DFT results

| formula | symmetry | system | theory | remark | result |
|---|---|---|---|---|---|
| EuNiSb | P6₃/mmc | - | r2SCAN | - | volumetric mass density 7.78 g/cm3; energy above the lowest-energy combination of other phases 38 meV per atom; E_coh 3.90 eV atom⁻¹; density of states at the Fermi energy 1.24 per eV per atom |
| perovskite-type BRh₃Sc | - | (1 1 0)-oriented surface | r2SCAN+rVV10 | - | surface energy per unit area 2.60 J m⁻² |
| TlCuHfSe3 | Cmcm | - | r2SCAN+rVV10 | - | volumetric mass density 8.15 g/cm3; energy above the lowest-energy combination of other phases -16 meV per atom; E_coh 4.54 eV atom⁻¹ |
| Bi₂Ca₃O₁₂Pb₂ | R-3 | - | r2SCAN | - | theoretical Eg^dir 1.74 eV |
| AuAl₂ (C₁) with Al richness of 1 | - | - | Quantum ESPRESSO (PBE, unrelaxed) | - | proportion of {100} facets 2.03 %; area fraction of the dominant facets 62.5 %; average work function Φ_avg 4.44 eV |
| Ga₂NdNi | Cmmm | - | r2SCAN | 4f moments left out | magnetic moment 0.00 Bohr magnetons per atom |
| strontium thioaluminate | C222 | - | r2SCAN+rVV10 | - | ΔEf -1.61 eV atom⁻¹ |
| Pt₃Se₈Ta₂ | Pbam | - | r2SCAN | - | magnetic moment 0.00 Bohr magnetons per atom |
| dilute solid solution of cadmium in copper held at 465 °C and +1.5 GPa | - | - | VASP (PBE) | positive pressure is hydrostatic tension | solute relaxation volume 9.48 Å3; frequency prefactor 2.71 THz; activation energy for solute diffusion 1.58 eV; log10 solute diff. coeff. (cm2/s) -12.69 |
| NbN/HfO₂/SiO₂ structure (t_HfO₂ = 1.4 nm, t_SiO₂ = 0.7 nm) containing 1 cap-plane Sc, 3 O-plane N, 4 contact-plane W and 4 second-plane C atoms | - | - | drift-diffusion with the PBEsol/HSE06 barrier | - | VT 0.336 V; channel carrier density ns 5.86 10¹²/cm² |
| BaBe₂N₂ | I4/mcm | - | r2SCAN | - | ΔEf -1.15 eV atom⁻¹ |
| AgSiY | P-62m | - | r2SCAN | - | magnetic moment 0.00 Bohr magnetons per atom |